Boltzmann equation in PET-MAD, on a structure that the potential relaxed and DFT didn't predicts that Sc3AlO6 (scandium aluminum oxide) (space group R-3) (temperature: 600) has an isotropic average of the lattice thermal conductivity κl at 600 K from MLP-based BTE calculations of 7.64 W m-1 K-1, a largest principal value of the lattice thermal conductivity tensor at 600 K (machine learning interatomic potential, phonon BTE) of 7.97 W m-1 K-1, a lowest principal lattice thermal conductivity (LTC) at 600 K from a phonon BTE calculation with a machine learning potential (MLP) of 6.99 W m-1 K-1, a lattice thermal conductivity anisotropy ratio κ_max/κ_min at 600 K (BTE, machine-learned potential) of 1.14, an orientation-averaged phonon thermal conductivity at 600 K excluding phonon-isotope scattering (BTE with MLIP force constants) of 7.64 W m-1 K-1 and an avg. phonon linewidth/frequency (600 K, BTE, ML potential) of 2.80 %.
Boltzmann equation in PET-OMat, on a structure that the potential relaxed and DFT didn't gives magnesium aluminium oxide (space group Fd-3m) (temperature: 600) an isotropic average of the lattice thermal conductivity κl at 600 K from MLP-based BTE calculations of 12.90 W m-1 K-1, a largest principal value of the lattice thermal conductivity tensor at 600 K (machine learning interatomic potential, phonon BTE) of 12.90 W m-1 K-1, a lowest principal lattice thermal conductivity (LTC) at 600 K from a phonon BTE calculation with a machine learning potential (MLP) of 12.90 W m-1 K-1, a lattice thermal conductivity anisotropy ratio κ_max/κ_min at 600 K (BTE, machine-learned potential) of 1.00, an orientation-averaged phonon thermal conductivity at 600 K excluding phonon-isotope scattering (BTE with MLIP force constants) of 12.96 W m-1 K-1 and an avg. phonon linewidth/frequency (600 K, BTE, ML potential) of 2.26 %.